First-principles data

Within DFT (r2SCAN), Ba3BrCl5 (space group Amm2) is found to have a unit-cell edge length a of 4.696 Å, a cell length b of 14.00 Å, a c-axis length of 8.368 Å, a ρ of 4.040 g/cm^3 and a mean nearest-neighbour (NN) spacing of 3.150 Å.